Calculated properties

compound  symmetry  system  theory  remark  change in the rigid work of separation per W atom (from the pure crystal's) [eV]  peak traction (in rigid separation) [GPa]  relative change in the peak traction (from the pure crystal's) [%]
Rh  Fm-3m  cleavage through a sheet of W on Rh sites in the (111) plane, 4.0 W per nm² or 1 per 4 primitive cells of the plane, neutral cell, cut between atomic planes 2.19 Å apart  r²SCAN  not checked against measurements; r2SCAN probably overstates the clean faces' magnetism  0.77  37.5  8.6